formula, system, method, remark, transition level above valence band of 4H-SiC (+2/0) [eV]
interstitial C near SiO2 on the (0001) and (000-1) faces of 4H-SiC, "0.6 Å into the amorphous SiO2 from interface 2, the C face, (000-1), of 4H-SiC against SiO2, bonded to 1 C + 2 O at charge +2, bonded to 1 C + 1 H + 1 O + 1 Si at charge -2", r²SCAN, one site in one model; includes a wider rearrangement of the stack; the same calculation in HSE06 missed its lab check, 0.01